a-SiCaBOx (Si:Ca:B = 39:35:26) by r2SCAN with HSE06's shift (remark: a learned potential made the glass) -> computed Tauc gap 6.66 eV, refractive index n at λ = 633 nm 1.593
a-GeSiTe (atomic ratio Ge:Si:Te = 25:25:50) by r2SCAN+rVV10 (remark: a learned potential made the glass) -> mass density 4.743 g/cm^3, Young's modulus 30.6 GPa, average atomic coordination 2.99, average distance between bonded atoms 2.563 Å, formation energy per atom 0.0591 eV atom⁻¹
amorphous Si45Y34Ta21 oxide by r2SCAN (remark: a learned potential made the glass) -> formation energy per atom -3.222 eV atom⁻¹
a-AlBaSiCaOx (Al:Ba:Si:Ca = 38:33:15:14) by r2SCAN (remark: a learned potential made the glass) -> static dielectric constant 10.8
amorphous hafnium niobium oxide (Nb/(Hf+Nb) = 0.08) by r2SCAN+rVV10 (remark: a learned potential made the glass) -> mass density 9.100 g/cm^3, Young's modulus 149 GPa, mean cationic coordination number ⟨CN⟩ 6.51, average distance between bonded atoms 2.103 Å, formation energy per atom -3.65 eV atom⁻¹
amorphous aluminum silicon oxide (Si/(Al+Si) = 0.14) by r2SCAN+rVV10 (remark: a learned potential made the glass) -> mass density 3.098 g/cm^3, Young's modulus 153 GPa, mean cationic coordination number ⟨CN⟩ 4.59, average distance between bonded atoms 1.795 Å, formation energy per atom -3.17 eV atom⁻¹
a-Hf-Al-O-N (cation ratio Hf:Al = 77:23, N/(N+O) = 0.21) by r2SCAN (remark: a learned potential made the glass) -> static dielectric constant 19.8
amorphous Si66B24P10 oxide by r2SCAN (remark: a learned potential made the glass) -> static dielectric constant 3.82